DFT results

Task: estimate the r²SCAN+rVV10 result for polar orthorhombic (Pca21) Hf0.5Zr0.5O2 with La on 3.12% of the cation sites and F on 1.56% of the anion sites (stress-free, one quasi-random Zr16Hf15LaO63F cell) (remark: not checked against measurements).
Answer: Hill bulk modulus, BH 213 GPa and Hill average of the shear modulus, μH 110 GPa

Task: estimate the optB88-vdW//rev-vdW-DF2 result for the reaction Ni(CH2CHCH2)Cp(g) + 2/3 Si3H8(g) → NiSi2(s) + CpH(g) + CH3CHCH2(g) + 5/3 H2(g) (remark: this method missed its lab check, putting depositions too far uphill).
Answer: electronic energy of reaction -2.27 eV, ΔG_rxn (200 °C, each gas at 1 bar) -3.28 eV, ΔG_rxn (300 °C, each gas at 1 bar) -3.50 eV and ΔG_rxn (400 °C, each gas at 1 bar) -3.71 eV

Q: What does r²SCAN+rVV10 give for the reaction O-Mo(NtBu)2(NMe2)* → O-MoH(NtBu)2* + MeN=CH2 (β-hydride elimination; following O-H* + Mo(NtBu)2(NMe2)2 → O-Mo(NtBu)2(NMe2)* + HNMe2; the grafted Mo is bonded to one O of the surface) on α-cristobalite SiO2(101) with single silanols (one OH per surface Si) at 4.9 per nm² (1.63 nm² cell) (remark: not checked against measurements)?
A: The energy barrier is 2.22 eV, the activation energy of the reverse reaction starting from the adsorbed products is 0.52 eV and the ΔE‡_overall, largest rise from any state to a subsequent one, desorption step included is 2.35 eV.

Task: estimate the PBEsol ΔSCF on r²SCAN+rVV10 geometries result for a Mg atom (bonded to 5 C, and to 2 Ni and Si of the surface) of intact adsorbed MgCp2 on pristine NiSi(010) in the Pnma setting with b as the smallest lattice parameter (coverage 0.89 per nm²) (remark: its lab check passed, but had no case like this; the thin slab distorts; the surface is metastable, as it has a lower form; partly dissociated, with a bond stretched by over 18%; its calibration, in a metal, may not carry over; at best metastable, as a reacted form is lower).
Answer: binding energy of the Mg 2p3/2 photoemission line (zero at the Fermi level, calibrated using one measured line) 50.31 eV

Task: estimate the transition-state theory on r²SCAN+rVV10 result for one NO molecule in amorphous SiCN:H dielectric whose H atomic fraction is 39% (represented by Si36N22C28H54) (at one cell's bottleneck, in a ring of 13 Si, 10 C and 3 N atoms, centred 1.89 Å from the nearest atom of the undisturbed glass, closest contact N to H 2.14 Å) (remark: not checked against measurements; the glass is a bond-switching model; the search can miss sites where the gas takes an electron or reacts; uncertain by an order of magnitude or more; a real film may be far more permeable).
Answer: base-10 logarithm of the gas permeability of that cell in mol/(m·s·Pa) at 25 °C in the dilute limit -20.4, base-10 logarithm of the gas permeability of that cell in mol/(m·s·Pa) at 200 °C in the dilute limit -18.5 and base-10 logarithm of the gas permeability of that cell in mol/(m·s·Pa) at 400 °C in the dilute limit -17.4

Task: estimate the HSE06 ΔSCF on r²SCAN geometries result for a sulfur–vacancy defect pair (SO–VO) in m-HfO2 (charge 0, on the O site with 3 Hf at 2.04 to 2.14 Å, atom: S with 5 Hf at 2.36 to 3.21 Å and 7 O at 2.68 to 2.96 Å, part of the defect) (remark: such values missed their lab check, which had only other elements).
Answer: S 2p binding energy minus that of sulfur substituting for oxygen in charge state 0 0.08 eV

Task: estimate the binary-encounter-Bethe (BEB) theory on Hartree-Fock orbitals with an ωB97M-V threshold result for gaseous GeH2(NH2)2 (name: diaminogermane) (remark: not checked against measurements).
Answer: Maxwellian-averaged ionization rate coefficient at an electron temperature of 2 eV 3e-16 m³/s, Maxwellian-averaged ionization rate coefficient at an electron temperature of 3 eV 2.2e-15 m³/s, Maxwellian-averaged ionization rate coefficient at an electron temperature of 5 eV 1.4e-14 m³/s and Maxwellian-averaged ionization rate coefficient at an electron temperature of 10 eV 6.8e-14 m³/s

Task: estimate the HSE06 on r²SCAN+rVV10 geometries result for orthorhombic antipolar ZrO2 (space group No. 61, Pbca) containing strontium on 3.12% of its cation sites and charge-balancing oxygen vacancies on 1.56% of its O sites (clamped to the polar phase's (001) plane at -3% biaxial strain, in its own lowest orientation, one quasi-random Zr31SrO63 cell) (remark: not checked against measurements).
Answer: calculated bandgap energy (counting any defect levels) 5.41 eV

Task: estimate the transition-state theory on PBEsol with r²SCAN+rVV10's prefactor result for Au/Pt(111) (single adatom) (remark: the same calculation in r2SCAN+rVV10 missed its lab check on barriers).
Answer: adatom hop rate per path along the easy diffusion direction at 25 °C 4.6e+08 s⁻¹, adatom hop rate per path along the easy diffusion direction at 100 °C 2.3e+09 s⁻¹, adatom hop rate per path along the easy diffusion direction at 250 °C 1.5e+10 s⁻¹ and adatom hop rate per path along the easy diffusion direction at 400 °C 4.1e+10 s⁻¹

Task: estimate the binary-encounter-Bethe (BEB) theory on Hartree-Fock orbitals with an ωB97M-V threshold result for gaseous PH(SiH3) (name: hydrido(silyl)phosphorus) (remark: not checked against measurements).
Answer: Maxwellian-averaged ionization rate coefficient at an electron temperature of 2 eV 3.8e-16 m³/s, Maxwellian-averaged ionization rate coefficient at an electron temperature of 3 eV 2.8e-15 m³/s, Maxwellian-averaged ionization rate coefficient at an electron temperature of 5 eV 1.6e-14 m³/s and Maxwellian-averaged ionization rate coefficient at an electron temperature of 10 eV 7.4e-14 m³/s

Task: estimate the PBEsol on HSE06 geometries result for the platinum interstitial (Pt_{i}) in β-Si3N4 (P6_3/m) (charge +1, spin 1/2, about Ci symmetry, nucleus: Pt with 6 N at 2.40 to 2.67 Å, part of the defect and with the most spin) (remark: transition-metal guests' couplings missed their lab check; much of the isotropic part may be the PAW potential's error; the orbital term is left out, and may be large).
Answer: isotropic ¹⁹⁵Pt hyperfine coupling constant A_iso -1644 MHz

Q: What does r²SCAN+rVV10 give for ZrO2 in the tetragonal P42/nmc structure with Mg replacing 3.12% of the cations, charge-balanced by vacancies on 1.56% of the O sites (clamped to the polar phase's (111) plane at +3% biaxial strain, in its own lowest orientation, one quasi-random Zr31MgO63 cell) (remark: not checked against measurements; the tetragonal cell is distorted, and is tetragonal only on average)?
A: The smallest of the three pseudocubic lattice parameters is 5.121 angstrom, the intermediate edge length of the pseudocubic cell is 5.143 angstrom and the max(apc, bpc, cpc) is 5.254 angstrom.